Calculated properties

Compound, Symmetry, Method, Remark, Result, experiment
cubic germanium telluride (110) deposited on orthorhombic yttrium orthoaluminate (100), -, r2SCAN+rVV10, -, work of separation 0.570 J/m²; shortest distance across 2.00 Å; interface dipole 0.983 eV, -
orthorhombic Na2PtO2 (001) covered by tetragonal InGaSb2 (112) [zincblende (110)], -, r2SCAN+rVV10 with HSE06 band edges, -, valence offset (film less substrate) 0.688 eV; conduction offset (film less substrate) -2.39 eV, -
PbSn deposited on a-ZrO2, -, r²SCAN, a learned potential made the glass, work function of the parted electrode 4.04 eV; unrelaxed work of separation 0.321 J/m², -
titanium nitride (001) on top of polar orthorhombic hafnia-structured zirconia (110), -, r2SCAN+rVV10 with HSE06 band edges, -, electron barrier 1.58 eV, "TiN on ZrO2: Schottky barrier for electrons 2 eV (film, in ZrO2/SrO/ZrO2 capacitor stack, approximate, internal photoemission)"
AlxGa1−xN (x = 0.9375)/In0.1875Al0.625Ga0.1875N heterostructure on a (0001) GaN substrate, -, HSE06 with spin–orbit coupling, -, electron barrier from the first layer into the second -1.08 eV; calculated first layer's gap 4.93 eV; calculated second layer's gap 3.66 eV, -
tetragonal CoPt (001) on tetragonal AlGaAs2 (001) [zincblende (100)], -, r2SCAN+rVV10 with HSE06 band edges, this method failed a lab check: a barrier's change between two metals on one substrate, electron barrier 0.970 eV; hole barrier 0.780 eV, -
zinc (0001) on top of Zr-terminated zirconium tin carbide (0001), -, r2SCAN+rVV10, -, work of separation 2.95 J/m²; work of adhesion (at most twice the metal's surface energy) 1.15 J/m²; contact angle 0 degrees; spacing 2.41 Å, -
fcc aluminum (111) on tetragonal KAgO (101), -, r2SCAN+rVV10 with HSE06 band edges, this method failed a lab check: a barrier's change between two metals on one substrate, electron barrier 1.01 eV; hole barrier 1.95 eV, -
In0.875Ga0.125P/In0.125Ga0.875P on GaAs(001), -, HSE06 with spin–orbit coupling, -, electron barrier from the first layer into the second 0.259 eV; hole barrier from the first layer into the second -0.00489 eV; calculated first layer's gap 1.49 eV; calculated second layer's gap 1.75 eV, -
"fcc silver (110) deposited on rhombohedral potassium lanthanum sulfide (10-14), fit 3", -, r2SCAN+rVV10, this method failed a lab check: work of separation, work of separation 1.04 J/m², -
cubic LaRu2 (100) deposited on tetragonal MnGa (001), -, r2SCAN+rVV10, -, work of separation 3.87 J/m²; shortest distance across 2.53 Å; contact potential -0.993 eV, -
In0.5Ga0.5As0.125Sb0.875/InSb on In0.5625Al0.4375Sb(001), -, HSE06 with spin–orbit coupling, a layer has next to no gap, electron barrier from the first layer into the second 0.195 eV; hole barrier from the first layer into the second -0.0782 eV; calculated first layer's gap -0.00297 eV; calculated second layer's gap 0.114 eV, -
hexagonal YCu5 (10-10) deposited on tetragonal Hf2Ge (101), -, r2SCAN+rVV10, -, work of separation 3.18 J/m²; shortest distance across 2.41 Å; contact potential 0.808 eV, -
Mn2FeAl3, P4/mmm, r²SCAN, -, bulk modulus 119 GPa, -
rhombohedral zinc carbonate (10-14) deposited on tetragonal barium ditelluride (100), -, r2SCAN+rVV10, -, work of separation 0.460 J/m²; shortest distance across 2.67 Å; interface dipole 0.232 eV, -
trigonal SrMg2Sb2 (0001) deposited on tetragonal Ag2BaGeS4 (100), -, r2SCAN+rVV10, -, work of separation 0.462 J/m²; shortest distance across 2.55 Å; interface dipole -0.228 eV, -